First-principles data

Formula; Space group; Functional; Direction-averaged optical dielectric constant; Directionally averaged long-wavelength refractive index; Δn (n_e − n_o)
ordered Si0.25Ge0.75O2; #81; DFT (PBEsol); 2.670; 1.634; 0.017